With r2SCAN, we obtain for AlBNSb (No. 25) an E_form of -0.01 eV/atom.

With MACE-MPA-0 (machine-learned potential), we obtain for HfPdAgGa (No. 216) an E_form of -0.40 eV/atom.

With HSE06, we obtain for FrPtCl5F (No. 8) an E_form of -0.92 eV/atom.

With PBEsol, we obtain for K4Au4SeS3 (Pm) an E_form of -0.72 eV/atom.

With PET-MAD-S 1.6 (machine-learned potential), we obtain for K2ThSnS4 (No. 10) an E_form of -1.61 eV/atom.

With r²SCAN-L, we obtain for BaPH (No. 160) an E_form of -0.90 eV/atom.

With r2SCAN, we obtain for In4GaAs4Sb (No. 160) an E_form of -0.33 eV/atom.

Calculations on Ga5P3Se3 (No. 25) with PBEsol yield an E_form of -0.47 eV/atom.

With PBEsol, we obtain for Pt3Au (No. 123) an E_form of 0.04 eV/atom.

With MS-PBEl, we obtain for Mg3Cu2Zn (No. 65) (remark: doubtful: it includes the strain energy of another functional's geometry) an E_form of -0.09 eV/atom.

Calculations on Na2TiF6 (P-31m) with PBEsol yield an E_form of -3.20 eV/atom.

Calculations on BaSrIrNiO6 (No. 216) with vdW-DF-C09 yield an E_form of -1.97 eV/atom.

With r2SCAN, we obtain for TiCoCuAl (No. 47) an E_form of -0.29 eV/atom.

With PBEsol, we obtain for Cd4In6O12Te (I-43m) an E_form of -1.20 eV/atom.

Calculations on Mo2TaNbC4 (No. 47) with HSE06 yield an E_form of -0.26 eV/atom.

Calculations on Cu3Au-type HfPt3 with LDA yield an E_form of -1.11 eV/atom. When HfPt3 (P63/mmc) is measured, the formation enthalpy is -513 kJ/mol (298 K).

With PBEsol, we obtain for SrS2O6 (No. 146) (remark: doubtful: it includes the strain energy of another functional's geometry) an E_form of -1.83 eV/atom.

With BEEF-vdW, we obtain for NiRhAl2 (P4/mmm) an E_form of -0.84 eV/atom.

Calculations on Co2AlGa2 (No. 164) with rSCAN yield an E_form of -0.24 eV/atom.

With SevenNet-l3i5 (machine-learned potential), we obtain for TiNiSb (No. 129) an E_form of -0.50 eV/atom.

Calculations on Mo4Cu3Pt (No. 35) with r²SCAN+SOC yield an E_form of 0.09 eV/atom.

With HSE06, we obtain for Hf2ZrN (No. 71) an E_form of -0.94 eV/atom.

With LDA, we obtain for Pb3HgSTe3 (Pm) (remark: doubtful: it includes the strain energy of another functional's geometry) an E_form of -0.21 eV/atom.

Calculations on InGaN2 (No. 26) with PBEsol yield an E_form of -0.26 eV/atom.